Calculated properties

crystal; space group; method; remark; formation enthalpy [eV atom⁻¹]
CaSc2Zn9; C2/m; BLYP; doubtful: it includes the strain energy of another functional's geometry; -0.3
Cu2SnGeO6; Pmm2; r2SCAN+rVV10; doubtful: it includes the strain energy of another functional's geometry; -1.3
V3BC; Cmcm; MACE-MPA-0 (machine-learned potential); -; -0.6
TmPtP; P-6m2; r²SCAN; -; -1.4
TaMoN; P4/nmm; HSE06; doubtful: it includes the strain energy of another functional's geometry; -0.9
FePd2S2; Ibam; PET-OMat-S (machine-learned potential); -; -0.3
Cs2Rh2SeS3; Cm; r²SCAN; -; -0.9
zircon-type ScVO4; -; PBEsol; -; -2.9